Q: What does r²SCAN give for VMn2Al3 in P4mm?
A: The site moments (V) is 1.87 μB.

Q: What does r²SCAN give for BaBiPtO6 in P312?
A: The site moments (Pt) is 0.31 μB and the site moments (O) is 0.09 μB.

Task: estimate the r2SCAN+U result for K2Mn(PO4)2 in P-3.
Answer: site moments (Mn) 2.61 μB

Task: estimate the r2SCAN+rVV10 result for Fr2PaCl6 in P-3m1.
Answer: site moments (Pa) 0.92 μB